According to WC, Ag2ZnSiO4 (Pc) (+1% uniaxial strain along [001]) has an E_strain of 0.168 meV atom⁻¹ and a tension-positive uniaxial stress of 0.399 GPa.

At the GFN1-xTB (tight binding) level, ordered Sn0.125Si0.875 (P-4m2, #115) (-1.2% equibiaxial strain in (001)) shows an E_strain of 2.513 meV atom⁻¹ and a mean in-plane stress σ_∥ (positive = tensile) of -1.421 GPa.

At the PET-OMat-S (machine-learned potential) level, magnesium germanium phosphide (P-4m2, #115) (-1.5% [100] uniaxial strain) shows an E_strain of 1.760 meV atom⁻¹ and a tension-positive uniaxial stress of -1.596 GPa.

According to r2SCAN meta-GGA, ZnGa2SeSTe2 (P1) (-1% biaxial strain in the (100) plane) has an E_strain of 1.310 meV atom⁻¹ and a mean in-plane stress σ_∥ (positive = tensile) of -0.797 GPa.

According to SG4, tetragonal silicon disulfide (ε_biax = +1.6% in the (100) plane, all other strains zero) has an E_strain of 2.184 meV atom⁻¹ and a mean in-plane stress σ_∥ (positive = tensile) of 1.083 GPa.

According to r2SCAN-L, Si5C3Ge2 (I-4m2, #119) (-1.6% equibiaxial strain in (001)) (remark: doubtful) has an E_strain of 3.984 meV atom⁻¹.

According to GFN1-xTB (tight binding), B3 beryllium selenide (ε_biax = +1.6% in the (110) plane, all other strains zero) has an E_strain of 6.010 meV atom⁻¹ and a mean in-plane stress σ_∥ (positive = tensile) of 3.415 GPa.

At the DFT-LDA level, HfSn3S3Se5 (P3m1, #156) (+1.5% strain along [11-20], no Poisson relaxation) shows an E_strain of 1.861 meV atom⁻¹ and a tension-positive uniaxial stress of 1.749 GPa.

According to PET-OMat-S (machine-learned potential), chromium diarsenide (C2/m, #12) (+3% [001] uniaxial strain) has an E_strain of 8.701 meV atom⁻¹ and a tension-positive uniaxial stress of 5.898 GPa.

At the r2SCAN meta-GGA level, lithium niobite (P63/mmc, #194) (-1% [11-20] uniaxial strain) shows an E_strain of 1.253 meV atom⁻¹ and a tension-positive uniaxial stress of -4.252 GPa.

According to DFT (PBEsol), hexagonal-diamond Ge (P63/mmc) (+1.6% biaxial strain in the (0001) plane) has an E_strain of 5.619 meV atom⁻¹ and a mean in-plane stress σ_∥ (positive = tensile) of 2.345 GPa.

At the DFT (PBEsol) level, ordered In0.75Ga0.25P0.75As0.25 (Pm, #6) (-1.5% equibiaxial strain in (001)) shows an E_strain of 4.613 meV atom⁻¹ and a mean in-plane stress σ_∥ (positive = tensile) of -2.018 GPa.

According to DFT (PBEsol), Ga2SbS4 (I4/m, #87) (+0.8% equibiaxial strain in (001)) has an E_strain of 0.544 meV atom⁻¹ and a mean in-plane stress σ_∥ (positive = tensile) of 0.376 GPa.

At the r2SCAN meta-GGA level, TiSiC2 (R3m, #160) (-0.5% [0001] uniaxial strain) shows an E_strain of 0.329 meV atom⁻¹ and a tension-positive uniaxial stress of -1.719 GPa.

According to DFT (PBEsol), α-germanium(IV) nitride (+2.4% [11-20] uniaxial strain) (remark: doubtful: two programs disagree under PBEsol) has an E_strain of 5.225 meV atom⁻¹.

According to HSE06 hybrid DFT, Ta4Nb4MnFe (Cmmm) (+0.8% uniaxial strain along [010]) (remark: doubtful) has an E_strain of 0.932 meV atom⁻¹.

According to HSE06+D3(BJ), Al2Se5 (C2/m, #12) (-3% strain along [010], no Poisson relaxation) has an E_strain of 7.572 meV atom⁻¹ and a tension-positive uniaxial stress of -3.575 GPa.

At the r2SCAN+D3(BJ)-ATM level, tin carbide (P42/mnm, #136) (+1% strain along [001], no Poisson relaxation) shows an E_strain of 1.500 meV atom⁻¹ and a tension-positive uniaxial stress of 2.848 GPa.

According to GFN1-xTB (tight binding), rock-salt silver(I) chloride (Fm-3m, #225) (+1.6% strain along [111], no Poisson relaxation) has an E_strain of 1.147 meV atom⁻¹ and a tension-positive uniaxial stress of 1.056 GPa.

At the r2SCAN meta-GGA level, Au2HgSiS3Te (Cm, #8) (+1.5% equibiaxial strain in (001)) shows an E_strain of 1.053 meV atom⁻¹ and a mean in-plane stress σ_∥ (positive = tensile) of 0.422 GPa.

According to DFT (PBEsol), MgCu2GeTe4 (I-42m, #121) (+3% equibiaxial strain in (001)) has an E_strain of 8.545 meV atom⁻¹ and a mean in-plane stress σ_∥ (positive = tensile) of 1.592 GPa.

According to PBEsol+D3(BJ), Ga2BAs3 (I-4m2) (+3% biaxial strain in the (001) plane, other dimensions held) has an E_strain of 20.16 meV atom⁻¹ and a mean in-plane stress σ_∥ (positive = tensile) of 5.313 GPa.

According to SevenNet-l3i5 (machine-learned potential), ZnWN2 (P63/mmc, #194) (-2.25% equibiaxial strain in (10-10)) has an E_strain of 7.151 meV atom⁻¹ and a mean in-plane stress σ_∥ (positive = tensile) of -11.44 GPa.

According to r2SCAN+D3(BJ), Be6S5O (P31m, #157) (+0.8% equibiaxial strain in (0001)) has an E_strain of 1.384 meV atom⁻¹ and a mean in-plane stress σ_∥ (positive = tensile) of 2.140 GPa.

At the r2SCAN meta-GGA level, KSrCO3F (P-6m2, #187) (-2% equibiaxial strain in (0001)) shows an E_strain of 6.303 meV atom⁻¹ and a mean in-plane stress σ_∥ (positive = tensile) of -2.904 GPa.

At the DFT (PBEsol) level, CsZnBiF6 (P312) (-0.5% biaxial strain in the (10-10) plane) shows an E_strain of 0.086 meV atom⁻¹ and a mean in-plane stress σ_∥ (positive = tensile) of -0.132 GPa.

According to PET-OMat-S (machine-learned potential), Ni7Ge (Fm-3m, #225) (+2.4% equibiaxial strain in (001)) has an E_strain of 6.634 meV atom⁻¹ and a mean in-plane stress σ_∥ (positive = tensile) of 3.721 GPa.

At the EAM (force field) level, ε-iron (+0.75% equibiaxial strain in (11-20)) shows an E_strain of 0.263 meV atom⁻¹ and a mean in-plane stress σ_∥ (positive = tensile) of 0.457 GPa.

At the DFT-LDA level, Ba2ZrTiN4 (P4mm) (+2.4% biaxial strain in the (001) plane) shows an E_strain of 13.13 meV atom⁻¹ and a mean in-plane stress σ_∥ (positive = tensile) of 5.361 GPa.

According to r2SCAN+D3(BJ)-ATM, copper monosulfide (P63mc, #186) (-2.4% equibiaxial strain in (0001)) (remark: doubtful) has an E_strain of 7.822 meV atom⁻¹.

At the r2SCAN meta-GGA level, Si2N2O (Cmc21) (+1.5% biaxial strain in the (001) plane) shows an E_strain of 5.825 meV atom⁻¹ and a mean in-plane stress σ_∥ (positive = tensile) of 5.674 GPa.

According to r2SCAN+D3(BJ), HfPtS4 (P-3m1, #164) (ε_biax = +2% in the (0001) plane, all other strains zero) has an E_strain of 10.71 meV atom⁻¹ and a mean in-plane stress σ_∥ (positive = tensile) of 4.018 GPa.